Calculated properties

Rb2SeF6 (P-3m1)
functional: DFT-r2SCAN
electron density of states mass: 4.0 m_e
effective density of conduction states at 300 K: 2e+20 per cm³
distance to the next conduction band: 0.67 eV
hole mass: 7.2 m_e
hole density of states mass: 12 m_e
effective density of valence states at 300 K: 1.1e+21 per cm³

Cl4 Cs1 K2 Li1 (Cmcm, #63)
functional: r²SCAN+rVV10
electron density of states mass: 0.45 m_e
effective density of conduction states at 300 K: 7.6e+18 per cm³
distance to the next conduction band: 0.63 eV
hole mass: 6.3 m_e
hole density of states mass: 9.8 m_e
effective density of valence states at 300 K: 7.7e+20 per cm³

Cl6 Pa1 Sn1 (R-3, #148)
functional: r²SCAN+rVV10
electron density of states mass: 4.3 m_e
effective density of conduction states at 300 K: 2.2e+20 per cm³
distance to the next conduction band of its spin: 0.02 eV
distance to the conduction bottom of the other spin: 0.39 eV
hole density of states mass: 25 m_e
effective density of valence states at 300 K: 3.1e+21 per cm³

Li1 O8 W2 Yb1 (P2/c, #13)
functional: DFT-r2SCAN
electron density of states mass: 30 m_e
effective density of conduction states at 300 K: 4.1e+21 per cm³
distance to the next conduction band of its spin: 2.78 eV
hole mass: 31 m_e
hole density of states mass: 13 m_e
effective density of valence states at 300 K: 1.1e+21 per cm³

O11 P2 W2 (Pnnm, #58)
functional: DFT-r2SCAN
electron density of states mass: 7.8 m_e
effective density of conduction states at 300 K: 5.4e+20 per cm³
distance to the next conduction band: 0.00 eV
hole mass: 4.8 m_e
hole density of states mass: 9.3 m_e
effective density of valence states at 300 K: 7.1e+20 per cm³

Rb3As5O9 (P31m)
functional: DFT-r2SCAN
electron density of states mass: 0.72 m_e
effective density of conduction states at 300 K: 1.5e+19 per cm³
distance to the next conduction band: 0.88 eV
hole mass: 5.4 m_e
hole density of states mass: 9.1 m_e
effective density of valence states at 300 K: 6.9e+20 per cm³

Ce2 K3 Se6 Y1 (C2/m, #12)
functional: r²SCAN+rVV10
electron density of states mass: 9.9 m_e
effective density of conduction states at 300 K: 7.8e+20 per cm³
distance to the next conduction band of its spin: 0.00 eV
hole density of states mass: 32 m_e
effective density of valence states at 300 K: 4.6e+21 per cm³
distance to the next valence band of its spin: 1.52 eV

BeRe2O8 (beryllium perrhenate) (P-3m1, #164)
functional: r²SCAN+rVV10
electron density of states mass: 11 m_e
effective density of conduction states at 300 K: 9.3e+20 per cm³
distance to the next conduction band: 0.00 eV
hole mass: 3.5 m_e
hole density of states mass: 5.3 m_e
effective density of valence states at 300 K: 3.1e+20 per cm³

CaAgMgF6 (P42nm)
functional: DFT-r2SCAN
electron density of states mass: 24 m_e
effective density of conduction states at 300 K: 2.9e+21 per cm³
distance to the next conduction band of its spin: 0.00 eV
hole density of states mass: 35 m_e
effective density of valence states at 300 K: 5.3e+21 per cm³
distance to the next valence band of its spin: 0.00 eV

Cu1 Hg2 O6 Te1 (C2/m, #12)
functional: DFT-r2SCAN
electron density of states mass: 0.24 m_e
effective density of conduction states at 300 K: 2.9e+18 per cm³
distance to the next conduction band of its spin: 0.99 eV
hole mass: 2.2 m_e
hole density of states mass: 3.9 m_e
effective density of valence states at 300 K: 2e+20 per cm³

Co2 Fe3 Mn1 O24 P6 (R3, #146)
functional: r²SCAN+U
electron density of states mass: 9.5 m_e
effective density of conduction states at 300 K: 7.3e+20 per cm³
distance to the next conduction band of its spin: 0.05 eV
distance to the conduction bottom of the other spin: 1.21 eV
hole mass: 6.8 m_e
hole density of states mass: 5.2 m_e

Ge1 O12 Te3 Tl2 (R-3m, #166)
functional: DFT-r2SCAN
electron density of states mass: 0.42 m_e
effective density of conduction states at 300 K: 6.8e+18 per cm³
distance to the next conduction band: 3.55 eV
hole mass: 3.2 m_e
hole density of states mass: 10 m_e
effective density of valence states at 300 K: 8.1e+20 per cm³

Ag2 Ba1 S3 Se1 Sn1 (P1, #1)
functional: r²SCAN+rVV10
electron density of states mass: 0.31 m_e
effective density of conduction states at 300 K: 4.3e+18 per cm³
distance to the next conduction band: 1.47 eV
hole mass: 0.45 m_e
hole density of states mass: 0.47 m_e
effective density of valence states at 300 K: 8e+18 per cm³

Ag2 F6 Sn1 (P4_2/mnm, #136)
functional: DFT-r2SCAN
electron density of states mass: 0.51 m_e
effective density of conduction states at 300 K: 9.1e+18 per cm³
distance to the next conduction band: 1.38 eV
hole mass: 6.0 m_e
hole density of states mass: 17 m_e
effective density of valence states at 300 K: 1.8e+21 per cm³

C4H12BN (P-1, #2)
functional: r²SCAN+rVV10
electron density of states mass: 1.7 m_e
effective density of conduction states at 300 K: 5.7e+19 per cm³
distance to the next conduction band: 0.86 eV
hole mass: 4.6 m_e
hole density of states mass: 7.3 m_e
effective density of valence states at 300 K: 5e+20 per cm³

Cs2 I5 Sc1 (I4mm, #107)
functional: r²SCAN+rVV10
electron density of states mass: 5.8 m_e
effective density of conduction states at 300 K: 3.5e+20 per cm³
distance to the next conduction band: 0.07 eV
hole mass: 1.5 m_e
hole density of states mass: 3.8 m_e
effective density of valence states at 300 K: 1.9e+20 per cm³

C7H6ClFN2S (P-1, #2)
functional: r²SCAN+rVV10
electron density of states mass: 5.8 m_e
effective density of conduction states at 300 K: 3.5e+20 per cm³
distance to the next conduction band: 0.10 eV
hole mass: 7.4 m_e
hole density of states mass: 10 m_e
effective density of valence states at 300 K: 8.3e+20 per cm³

C26H24N2O4 (P-1, #2)
functional: r²SCAN+rVV10
electron density of states mass: 3.8 m_e
effective density of conduction states at 300 K: 1.9e+20 per cm³
distance to the next conduction band: 0.03 eV
hole mass: 4.5 m_e
hole density of states mass: 4.7 m_e
effective density of valence states at 300 K: 2.5e+20 per cm³

2-MnP4 (P-1)
functional: DFT-r2SCAN
electron density of states mass: 1.3 m_e
effective density of conduction states at 300 K: 3.7e+19 per cm³
distance to the next conduction band: 1.02 eV
hole mass: 1.5 m_e
hole density of states mass: 1.8 m_e
effective density of valence states at 300 K: 6.2e+19 per cm³

Ge1 O6 Sc2 Zn1 (R3, #146)
functional: DFT-r2SCAN
electron density of states mass: 0.52 m_e
effective density of conduction states at 300 K: 9.5e+18 per cm³
distance to the next conduction band: 1.33 eV
hole mass: 2.3 m_e
hole density of states mass: 3.1 m_e
effective density of valence states at 300 K: 1.4e+20 per cm³

Br5 Cs1 U1 (C2/c, #15)
functional: r²SCAN+U
electron density of states mass: 13 m_e
effective density of conduction states at 300 K: 1.2e+21 per cm³
distance to the next conduction band of its spin: 0.21 eV
hole mass: 26 m_e
hole density of states mass: 10 m_e
effective density of valence states at 300 K: 8.4e+20 per cm³

K2 O7 P2 Pb1 (P-1, #2)
functional: DFT-r2SCAN
electron density of states mass: 1.4 m_e
effective density of conduction states at 300 K: 4.1e+19 per cm³
distance to the next conduction band: 0.17 eV
hole mass: 11 m_e
hole density of states mass: 13 m_e
effective density of valence states at 300 K: 1.1e+21 per cm³

Ge2 S3 (Pnma, #62)
functional: r²SCAN+rVV10
electron density of states mass: 2.2 m_e
effective density of conduction states at 300 K: 8.3e+19 per cm³
distance to the next conduction band: 0.00 eV
hole mass: 0.70 m_e
hole density of states mass: 1.2 m_e
effective density of valence states at 300 K: 3.3e+19 per cm³

C6H20N4Si (P-1, #2)
functional: r²SCAN+rVV10
electron density of states mass: 0.79 m_e
effective density of conduction states at 300 K: 1.8e+19 per cm³
distance to the next conduction band: 1.00 eV
hole mass: 3.3 m_e
hole density of states mass: 5.3 m_e
effective density of valence states at 300 K: 3e+20 per cm³